DFT results

With r²SCAN, we obtain for HfVMnC in I4mm a maximum atomic magnetic moment μ_max of 2.48 μ_B, a saturation magnetic polarisation Js of 0.11 T and a Fermi-level spin polarization magnitude of 30 %.